Simulation summary

## Ag1 Al1 Co1 Ti1 (I-4m2)
DFT-LDA results
density of states within about 0.2 eV of the Fermi level: 0.891 states/eV per atom
mean Fermi velocity: 2.314 10⁵ m/s

## Ba1 Bi1 N3 (Pm-3m), at the lattice parameters of BaBiO3
MACE-MPA-0 (machine-learned potential) results
bulk modulus: 80 GPa

## Mn1 Ni3 Pd1 (I4mm)
MACE-MPA-0 (machine-learned potential) results
volume: 12 Å³ per atom

## Co6Ga5Ge (Cmmm), spins ferromagnetic
DFT-LDA results
magnetic moment: 0.1 μB per atom

## Ag1 Al2 Cu2 Rh3 (Pmmm), +1.6% strain along the [010] axis, no transverse cell relaxation
r2SCAN meta-GGA results
mean distance to the nearest neighbour: 2.551 Å
shortest distance from Rh to its first shell of neighbours: 2.520 Å
longest distance from Rh to its first shell of neighbours: 2.664 Å

## Br2 Cu1 Fe1 I2 (P1), (010) biaxial strain, ε = +2%
SCAN0 results
largest spin moment on one atom: 3.979 μB

## C3NH5Br, sheet
DFT (PBEsol) results
lowest optical phonon at the zone centre (negative if imaginary): 19.15 cm⁻¹

## ZrVCu2Ga4 (P4mm)
HSE12s results
density of states within about 0.2 eV of the Fermi level: 0.385 states/eV per atom

## Hf1 Pt1 S6 Sn1 (P-31c)
HSE06 hybrid DFT results
remark: doubtful: it includes the strain energy of another functional's geometry
energy relative to the P312 order: -1.615 meV/atom

## Pb3O4 (P42/mbc), -3.6% uniaxial strain along [110]
DFT (PBEsol) results
electron effective mass: 0.35 electron masses

## Ca1 Ge1 O4 Sr1 (Cmcm)
r2SCAN meta-GGA results
bulk modulus: 143 GPa

## CoCl3 (C2/m)
r²SCAN+rVV10 results
mean distance from the Cl site to its 2 nearest neighbours: 2.237 Å

## Co5Ni2Ge4 (P3m1)
MACE-MPA-0 (machine-learned potential) results
shear modulus (Hill average): 57.51 GPa
Young's modulus (Hill average): 154.4 GPa
elastic constant C11: 264.7 GPa
elastic constant C12: 161.6 GPa
elastic constant C13: 91.49 GPa
elastic constant C33: 259.4 GPa

## Hf1 Mo4 O16 Zr1 (C2), (001) biaxial strain, ε = +1%
r2SCAN meta-GGA results
longest distance from Hf to its first shell of neighbours: 2.316 Å
strain normal to the (001) plane: -0.724 %

## As2 Cr2 O5 Pb3 Sc2 (I4/mmm)
DFT (PBEsol) results
density: 7.718 g/cm³
mean distance to the nearest neighbour: 2.288 Å
lattice constant a: 4.058 Å
lattice constant c: 27.31 Å
mean distance from the Pb site to its first shell of neighbours: 2.812 Å

## Ag1 Pt6 Sc1 (P4/mmm), (001) biaxial strain, ε∥ = +1.6%, ε⊥ = 0
DFT-LDA results
density of states within about 0.2 eV of the Fermi level: 1.005 states/eV per atom
energy relative to the unstrained cell: 12.75 meV/atom
mean in-plane stress, positive in tension: 8.040 GPa

## Ca2 O4 Ru1 (I4/mmm)
HSE06 hybrid DFT results
density of states within about 0.2 eV of the Fermi level: 0.226 states/eV per atom

## Pt4PdNi5 (P4/mmm)
PBEsol+DMFT results
largest lasting moment of a d shell in the paramagnet: 0.399 μB
largest instantaneous moment of a d shell: 1.070 μB
mass enhancement of the quasiparticles: 1.710

## CePt2Al3 (P6/mmm), on the lattice of CeNi2Al3
HSE06 hybrid DFT results
density of states within about 0.2 eV of the Fermi level: 0.421 states/eV per atom

## Nb2FeIr3 (Cmmm)
DFT (PBEsol) results
density of states within about 0.2 eV of the Fermi level: 0.546 states/eV per atom
spin polarisation near the Fermi level: -6.47 %
shear modulus (Hill average): 147.1 GPa
Young's modulus (Hill average): 378.8 GPa
largest spin moment on one atom: 0.314 μB
Poisson's ratio (Hill average): 0.288

## Hf1 Pt1 S8 Sn2 (P3m1), (0001) biaxial strain, ε = +3.6%
DFT-LDA results
onset of strong absorption (10 per μm): 1.544 eV
reflectance at 589 nm: 37.47 %
refractive index at 589 nm: 3.775
extinction coefficient at 589 nm: 1.160
refractive index at 193 nm: 2.248
extinction coefficient at 193 nm: 2.220

## Hf3 Te2 (I4/mmm), [100] axis strained uniaxially by +2.25%
rVV10 results
volume: 26 Å³ per atom

## B1 Pd1 Pt1 (Fdd2)
r²SCAN+rVV10 results
remark: doubtful: it includes the strain energy of another functional's geometry
formation energy: -0.3 eV per atom

## C7H9N (Fdd2), at 0.5 GPa
r²SCAN+D3(BJ) results
theoretical band gap: 4.2 eV

## Al1 F6 K3 (R-3)
PBEsol+D3(BJ) results
electron effective mass: 0.54 electron masses

## Co1 Ni2 Si2 (I4/mmm), at the lattice parameters of WNi2Si2
DFT-LDA results
density of states within about 0.2 eV of the Fermi level: 0.783 states/eV per atom
spin polarisation near the Fermi level: -5.93 %
largest spin moment on one atom: 0.662 μB

## As3 B2 In2 P1 (Cm)
SCAN+rVV10 results
remark: doubtful: it includes the strain energy of another functional's geometry
formation energy: 0.1 eV per atom

## AcFeO6Br (P312)
rSCAN results
spin polarisation near the Fermi level: -94.06 %
largest spin moment on one atom: 1.753 μB

## Co1 Mo1 Ta1 (I4mm)
HSE06 hybrid DFT results
remark: doubtful
shear modulus (Hill average): 84.16 GPa
Young's modulus (Hill average): 223.2 GPa
Poisson's ratio (Hill average): 0.326

## Te2 Ti1 (P63mc)
TPSS results
density of states within about 0.2 eV of the Fermi level: 0.496 states/eV per atom

## C1 Se2 (Pbcn), at 6 gigapascals
r²SCAN+D3(BJ) results
electron effective mass: 0.58 electron masses

## Cr2 Mn1 Se6 Si1 (R3), (0001) biaxial strain, ε = -2%
MACE-MPA-0 (machine-learned potential) results
volume: 20 Å³ per atom